Y$_6$CP$_2$Te$_3$ (space group C2/m, No. 12) | r2SCAN | real dielectric function ε$_1$(633 nm): 11 | absorptive part ε$_2$ of the complex permittivity for 633 nm light: 5.6
CsSbBrF$_3$ (space group P$\bar{1}$, No. 2) | r2SCAN | V$_{zz}$(Cs): 0.98 ×10²¹ V/m² | asymmetry parameter of the electric field gradient at Cs: 0.58 | absolute value of the nuclear quadrupole coupling constant of cesium: 0.081 MHz | position of the highest-frequency peak in the cesium NQR spectrum: 0.017 MHz | V$_{zz}$(Sb): -31.6 ×10²¹ V/m² | asymmetry parameter of the electric field gradient at Sb: 0.19